Computed values

crystal & space group & system & functional & ΔE_sub [eV] \\
\hline
LaPt4Zn & Cmmm & point defect Mg_Zn, 1 out of 6 & PET-OMat-S (machine-learned potential) & -0.34 \\
Ag3PS4 & Pmn21 & Au substituting for P, 1 in 4 & GGA-PBEsol & 2.99 \\